Computed values

r²SCAN+rVV10 on rev-vdW-DF2 geometries predicts that an ordered monolayer of the thiol C11H25NS (R-SH → RS* + ½ H2, R = 11-aminoundecyl) on clean Cu(100) single-crystal surface (5.26 molecules/nm², 2 per cell) (remark: not checked against measurements; without the metal adatoms that real thiolates bind) has an energy change per molecule on reaction of the gas with the uncoated surface (negative if energy is released) of -2.70 eV.
optB88-vdW on rev-vdW-DF2 geometries predicts that an ordered monolayer of C6H6O (R-OH → RO* + H*, R = phenyl, H* on a surface anion) on clean monoclinic ZrO2(001) (3.73 molecules/nm², 1 per cell) (remark: not checked against measurements; the surface may rebuild to a lower form) has an energy change per molecule on reaction of the gas with the uncoated surface (negative if energy is released) of -2.24 eV.
optB88-vdW on rev-vdW-DF2 geometries gives an ordered monolayer of the alcohol C8H18O (R-OH → RO* + H*, R = octyl, H* on a surface anion) on uncoated RuO2(110) substrate (2.55 molecules/nm², 1 per cell) (remark: not checked against measurements; r2SCAN+rVV10's magnetism here may be an artefact; without spin, though the layer may be magnetic) an energy change per molecule on reaction of the gas with the uncoated surface (negative if energy is released) of -2.76 eV.
rev-vdW-DF2 predicts that an ordered monolayer of the phosphonic acid C18H39O3P (R-PO(OH)2 → RPO3* + H2, R = octadecyl) on clean Rh(111) single-crystal surface (4.6 molecules/nm², 2 per cell) (remark: not checked against measurements) has an energy change per molecule on reaction of the gas with the uncoated surface (negative if energy is released) of -2.22 eV, a reaction energy per unit area relative to the uncoated surface and gas-phase molecules (negative = favorable) of -10.2 eV/nm² and a bare-surface work function Φ_0 of 5.46 eV.